DFT results

At the r2SCAN+U level, Cu2Co3O4 (I-42m, no. 121) shows a density of 5.59 g/cm^3 and an energy above the lowest-energy combination of other phases of 125 meV per atom.
At the r2SCAN level, Mn2IrAl (P4/mmm) shows a density of 9.90 g/cm^3, an energy above the lowest-energy combination of other phases of 29 meV per atom, a crystal binding energy relative to isolated atoms of 4.82 eV/atom and a DOS at E_F of 0.37 per eV per atom.
According to r2SCAN, BaCo4N2 (C2/m, no. 12) has a density of 6.88 g/cm^3, an energy above the lowest-energy combination of other phases of 81 meV per atom, a crystal binding energy relative to isolated atoms of 4.57 eV/atom and a DOS at E_F of 0.59 per eV per atom.
According to r2SCAN, La3ZrN4 (C2/m) has a density of 7.08 g/cm^3, an energy above the lowest-energy combination of other phases of 28 meV per atom, a crystal binding energy relative to isolated atoms of 6.20 eV/atom and a DOS at E_F of 0.21 per eV per atom.
At the r2SCAN+rVV10 level, Rh3V2O10 (P2_1/c, no. 14) shows a density of 4.99 g/cm^3, an energy above the lowest-energy combination of other phases of 110 meV per atom, a crystal binding energy relative to isolated atoms of 5.33 eV/atom and a DOS at E_F of 0.05 per eV per atom.
At the r2SCAN level, Sc2VN3 (P-3m1, no. 164) shows a density of 4.85 g/cm^3, an energy above the lowest-energy combination of other phases of 42 meV per atom, a crystal binding energy relative to isolated atoms of 6.38 eV/atom and a DOS at E_F of 0.17 per eV per atom.
According to r2SCAN, Cr4Co11H15 (I4/m, no. 87) has a density of 7.30 g/cm^3, an energy above the lowest-energy combination of other phases of 96 meV per atom, a crystal binding energy relative to isolated atoms of 3.27 eV/atom and a DOS at E_F of 0.43 per eV per atom.
At the r2SCAN+rVV10 level, CPN3 (Pnma, no. 62) shows a density of 2.06 g/cm^3, an energy above the lowest-energy combination of other phases of 203 meV per atom and a crystal binding energy relative to isolated atoms of 5.19 eV/atom.